Calculated properties

According to r2SCAN, Al5B11Be4O28 (space group No. 1) has a volume of 8 Å³ per atom.